r²SCAN molecular dynamics run on amorphous HfO2 after 0.8 per nm² O-to-2 Br replacements on the bare surface, recoil ejection of Br from the surface, outward normal impulse on the bromine atom, bound to the surface via 2 hafnium neighbors and recessed 0.40 Å from the highest atom, 1.19 nm² simulation cell at 0 K (remark: not checked against measurements; a learned potential made the glass) finished: outward E_kin of Br after escape (estimate for 7.637 eV recoil) = 1.41 eV